Computed values

Al1 In2 N4 Sc1 (space group R3̄m), under biaxial strain of +3.6% in the (0001) plane by PET-OMat-S (machine-learned potential) => ΔE vs. the undeformed cell 36.45 meV/atom, avg. in-plane stress (+ = tension) 13.37 GPa
La6 Mn1 N2 Zn1 (space group I4/mmm), under biaxial strain of +2.4% in the (110) plane by MACE-MPA-0 (machine-learned potential) => ΔE vs. the undeformed cell 7.267 meV/atom, avg. in-plane stress (+ = tension) 1.934 GPa
As4 Li6 Lu1 Y1 (space group C2/m), under biaxial strain of +3% in the (100) plane by PET-OMat-S (machine-learned potential) => ΔE vs. the undeformed cell 12.75 meV/atom, avg. in-plane stress (+ = tension) 3.685 GPa
β-GaN, -3% strain applied along the [111] axis by r²SCAN => ΔE vs. the undeformed cell 12.52 meV/atom, uniaxial stress (+ tensile, − compressive) -11.47 GPa
hexagonal ZrO (space group P6̄2m), -0.8% strain applied along the [11̄00] axis by PET-MAD-S 1.6 (machine-learned potential) => ΔE vs. the undeformed cell 0.689 meV/atom, uniaxial stress (+ tensile, − compressive) -2.188 GPa
Cl3 Cs2 F1 H2 (space group Fmm2), +1.2% strain applied along the [100] axis by LDA => ΔE vs. the undeformed cell 0.185 meV/atom, uniaxial stress (+ tensile, − compressive) 0.200 GPa
Cr3N2 (space group R-3m), -2.4% uniaxial strain along [1-100], other dimensions held by MACE-MPA-0 (machine-learned potential) => ΔE vs. the undeformed cell 6.293 meV/atom, uniaxial stress (+ tensile, − compressive) -10.02 GPa
B2 N1 P1 (space group Pmn2₁), sheared by +3.6% between the [100] and [010] axes by PBEsol => ΔE vs. the undeformed cell 7.172 meV/atom, τ 7.458 GPa
Cd2 In2 S8 Zn3 (space group F222), under biaxial strain of -3.6% in the (001) plane by LDA => ΔE vs. the undeformed cell 14.18 meV/atom, avg. in-plane stress (+ = tension) -3.003 GPa
scheelite-type BaMoO4 (space group I41/a), -0.75% biaxial strain in the (001) plane by PBEsol => ΔE vs. the undeformed cell 0.621 meV/atom, avg. in-plane stress (+ = tension) -0.820 GPa
Ge1 Si2 (space group P3̄m1), (0001) in-plane biaxial strain of +3%, no out-of-plane cell relaxation by WC => ΔE vs. the undeformed cell 23.94 meV/atom, avg. in-plane stress (+ = tension) 5.725 GPa
B3 BeTe, -1% strain applied along the [001] axis by vdW-DF3-opt2 => ΔE vs. the undeformed cell 0.692 meV/atom, uniaxial stress (+ tensile, − compressive) -0.775 GPa
Mo8 W1 (space group I4/mmm), under biaxial strain of +3.6% in the (100) plane by PET-MAD-S 1.6 (machine-learned potential) => ΔE vs. the undeformed cell 45.76 meV/atom, avg. in-plane stress (+ = tension) 13.28 GPa
As1 Ga3 P2 (space group P3m1), under biaxial strain of -0.75% in the (0001) plane by GFN1-xTB (tight binding) => ΔE vs. the undeformed cell 1.160 meV/atom, avg. in-plane stress (+ = tension) -1.103 GPa
B1 N4 P1 Si1 (space group R3), under biaxial strain of +1.5% in the (101̄0) plane by optPBE-vdW => ΔE vs. the undeformed cell 7.175 meV/atom, avg. in-plane stress (+ = tension) 6.470 GPa
InGaN2 (space group P3m1), -2% uniaxial strain along [0001] by PBEsol => ΔE vs. the undeformed cell 4.532 meV/atom, uniaxial stress (+ tensile, − compressive) -5.075 GPa
rutile-type ZrO₂, (001) in-plane biaxial strain of +3%, no out-of-plane cell relaxation by PET-MAD-S 1.6 (machine-learned potential) => ΔE vs. the undeformed cell 28.33 meV/atom, avg. in-plane stress (+ = tension) 10.90 GPa
Ac1 Ag1 O1 Se1 (space group P4/nmm), under biaxial strain of +1% in the (110) plane by r²SCAN => ΔE vs. the undeformed cell 1.525 meV/atom, avg. in-plane stress (+ = tension) 1.130 GPa
scheelite-type ScVO₄, under biaxial strain of -0.75% in the (001) plane by PET-OMat-S (machine-learned potential) => ΔE vs. the undeformed cell 1.193 meV/atom, avg. in-plane stress (+ = tension) -2.368 GPa
YRhTe (space group F-43m), -2.4% biaxial strain in the (111) plane by LDA => ΔE vs. the undeformed cell 16.11 meV/atom, avg. in-plane stress (+ = tension) -4.886 GPa
Ni1 Pd2 Sc3 (space group P4/mmm), -3% strain applied along the [110] axis by PBEsol (remark: doubtful) => ΔE vs. the undeformed cell 5.381 meV/atom
tetragonal SiS2 (space group I-42d), +1.6% biaxial strain in the (001) plane by r²SCAN => ΔE vs. the undeformed cell 0.825 meV/atom, avg. in-plane stress (+ = tension) 0.424 GPa
SiSSe (space group Ima2), +1% biaxial strain in the (010) plane by PET-OMAD-S+D3(BJ) (machine-learned potential) (remark: doubtful: it relaxed to a cell whose proportions differ from the given one's by over 8%) => ΔE vs. the undeformed cell 0.799 meV/atom, avg. in-plane stress (+ = tension) 0.548 GPa
ZnO (space group P42/mnm), +2.4% uniaxial strain along [001] by PET-OMAD-S (machine-learned potential) => ΔE vs. the undeformed cell 2.645 meV/atom, uniaxial stress (+ tensile, − compressive) 2.909 GPa